{"compound": "CoNi3Si8", "space_group": "I4/mmm", "method": "DFT-r2SCAN", "K_0 [GPa]": 179}
{"compound": "Mg6Se7", "space_group": "P-3m1", "method": "r2SCAN+rVV10", "K_0 [GPa]": 64}
{"compound": "YB", "space_group": "R-3m", "method": "r2SCAN+rVV10", "K_0 [GPa]": 84}
{"compound": "Pd2Al", "space_group": "Fm-3m", "method": "DFT-PBEsol", "K_0 [GPa]": 148}
{"compound": "TiV2CN2", "space_group": "P63/mmc", "method": "DFT-r2SCAN", "K_0 [GPa]": 316}
{"compound": "CdRh2Se4", "space_group": "Fd-3m", "method": "DFT-r2SCAN", "K_0 [GPa]": 91}
{"compound": "Mg3BeS4", "space_group": "P-43m", "method": "DFT-r2SCAN", "K_0 [GPa]": 67}
{"compound": "LiFeInWO6", "space_group": "P1", "method": "r2SCAN+U", "K_0 [GPa]": 147}